First-principles data

Q: What does DFT (r2SCAN) give for Ta2MnPd9 (#139) (+1.2% axial strain in the [100] direction) (remark: not the ground state)?
A: The c-axis length is 23.39 angstrom, the crystal density is 12.54 g/cm³, the mean nearest-neighbor separation is 2.750 angstrom, the shortest Pd nearest-neighbour distance is 2.739 angstrom, the largest Pd–ligand distance in the first coordination shell is 2.829 angstrom and the mean transverse strain ε_trans is -0.341 %.